Task: estimate the DFT-PBEsol result for a Ge-for-P substitution (Ge_P) in Cu3PSe4 [I-42m] (substituted fraction x = 1/4).
Answer: substitutional energy -0.81 eV

Q: What does DFT-HSE06 give for a Cu-for-Zn substitution (Cu_Zn) (next to 8 Zn) in Zn6ScY [P4/mmm] (substituted fraction x = 1/24)?
A: The substitutional energy is -0.06 eV.

Task: estimate the r²SCAN+D3(BJ)-ATM result for a Sn-for-Zn substitution (Sn_Zn) in stannite-type ZnCu2SiTe4 (substituted fraction x = 1/4) (remark: doubtful: it includes the strain energy of another functional's geometry).
Answer: substitutional energy 1.81 eV

Q: What does HSE06+D3(BJ) give for Sc substituting for Mo (next to 5 Se and 1 Te) in NbMo3Se7Te [P1] (1 in 6) (remark: doubtful: it includes the strain energy of another functional's geometry)?
A: The substitutional energy is 0.01 eV.

Q: What does PET-OMat-S (machine-learned potential) give for a Sn-for-In substitution (Sn_In) in AlIn3Zn2O8 [R-3m] (substituted fraction x = 1/6)?
A: The substitutional energy is 0.72 eV.

Task: estimate the DFT-HSE06 result for a Zn-for-Cu substitution (Zn_Cu) (4-fold site) in Al2Cu9Sr3 [C2/m] (substituted fraction x = 1/18).
Answer: substitutional energy -0.21 eV

Q: What does PET-OMat-S (machine-learned potential) give for a Be-for-Se substitution (Be_Se) (site 3 of 3) in HfSe3 [P21/m] (substituted fraction x = 1/24) (remark: doubtful: it includes the strain energy of another functional's geometry)?
A: The substitutional energy is 1.35 eV.

Q: What does DFT-PBEsol give for a Ta-for-Co substitution (Ta_Co) in Co2B [I4/mcm] (substituted fraction x = 1/16)?
A: The substitutional energy is -0.22 eV.

Q: What does DFT-PBEsol give for a Ge-for-Al substitution (Ge_Al) in AlFeCo2 [Fm-3m] (substituted fraction x = 1/8)?
A: The substitutional energy is 0.42 eV.

Task: estimate the PET-MAD-S 1.6+D3(BJ) (machine-learned potential) result for a vanadium-for-W substitution (next to 5 S and 1 Te) in W3S4Te2 [Cm] (substituted fraction x = 1/9).
Answer: substitutional energy -0.81 eV

Q: What does BEEF-vdW give for a Hf-for-Zr substitution (Hf_Zr) (11-fold site) in SnZr2 [P63/mmc] (substituted fraction x = 1/24)?
A: The substitutional energy is 0.29 eV.

Task: estimate the DFT-PBEsol result for a Gd-for-Ti substitution (Gd_Ti) (site 2 of 2) in Ni3Ti-type Pd3Ti (substituted fraction x = 1/12).
Answer: substitutional energy -0.64 eV